First-principles data

PBEsol+D3 run on Ga3AlP2As2 in Amm2 finished: formation energy = -0.39 eV per atom
PBEsol run on Co5PtNi4 in P3m1 finished: formation energy = 0.05 eV per atom
SevenNet-l3i5 (machine-learned potential) run on Li8GeO6 in R-3 finished: formation energy = -1.86 eV per atom
PET-OMat-S (machine-learned potential) run on trigonal InGa2Sb3 in No. 156 finished: formation energy = -0.11 eV per atom